{"formula": "gaseous RuCpMe", "case": "name: (cyclopentadienyl)(methyl)ruthenium", "xc": "ωB97X-D3(BJ)", "Hirshfeld atomic charge of Ru [e]": 0.37, "Hirshfeld fragment charge of Cp [e]": -0.11, "charge on the methyl ligand from Hirshfeld population analysis [e]": -0.25}